AlH3(N(CH3)3)* → AlH3* + N(CH3)3* on the Ru(0001) surface
functional: r2SCAN+rVV10//rev-vdW-DF2
remark: the same calculation in rev-vdW-DF2 missed its lab check; it probably has a faster way to split
Ea from the adsorbed reactant: 1.58 eV
transition-state level on the energy profile, with the gas-phase reactant as zero: -3.18 eV